{"compound": "interstitial O at the coincidence interface of RuAl(110) with O-terminated α-quartz SiO2(0001)", "system": "1 solute per 1.26 nm², 10:6 surface unit cell match, twist angle 0°, SiO2 strain 1.1% and -1%", "method": "RPBE", "remark": "not checked against measurements; an idealized interface, with no sites tried inside the SiO2; the partner has distorted; the host has moments that may be an artifact; the interface was relaxed in a higher electronic state", "segregation energy from an interstitial site in bulk RuAl (negative if bound) (most stable site) [eV]": -3.16}